Crystal	Case	Method	Remark	Result
(2×1) Si(100) with one chlorine atom chemisorbed on each atom of the surface dimers	etch step (*Si)2(*SiCl)CCl + HCl(g) → (*Si)(*SiCl)CHCl + *SiCl (HCl breaking the C-Si back bond; C in place of the reacting Si atom), 1.18 nm² cell	r²SCAN+rVV10	its k-points omit Γ, so the gap may be too wide	computed electronic gap of the starting thin slab model, counting surface states 1.45 eV; computed HOMO–LUMO gap of the thin slab at the transition state, including surface states 1.39 eV; computed thin-slab band gap including surface states with the products adsorbed 1.57 eV
α-cristobalite SiO2(101) with 4.9 single silanols per nm²	etch step (*O)3Si(CF3) + HF(g) + H2O(g) → (*O)2SiF(CF3) + *OH + H2O(g) (HF breaking the Si-O back bond, with H2O as the proton's relay), 1.63 nm² cell	HSE06-D3(BJ)//r²SCAN+rVV10	the saddle may be that of another motion	computed HOMO–LUMO gap of the thin slab at the transition state, including surface states 7.55 eV
NH$_{2}$/NH-terminated a-Si$_{3}$N$_{4}$ (4.3 NH$_{2}$ nm⁻², 4.3 NH nm⁻²)	etch step (*N)2(*NH)Si(NH2) + HF(g) → (*N)2SiF(NH2)···*NH2 (HF adding across the Si-N back bond (to *NH), with a neighbouring group of the surface as the proton's relay), at the Si that starts bonded to N at 1.71, N at 1.71, N at 1.81 and N at 1.85 Å, 1.16 nm² cell	HSE06-D3(BJ)//r²SCAN+rVV10	one patch of a glass that a learned potential made; one site of one small amorphous model; the surface is metastable, as it has a lower form	computed electronic gap of the starting thin slab model, counting surface states 4.34 eV; vacuum-referenced highest occupied eigenvalue of the slab prior to the step -5.17 eV; lowest unoccupied level of the slab relative to the vacuum level before reaction -0.83 eV